First-principles data

r2SCAN+rVV10 gives the (010) surface plane of H<sub>2</sub>SiCO (space group Cmc2<sub>1</sub>) a surface energy of 0.1 J/m^2.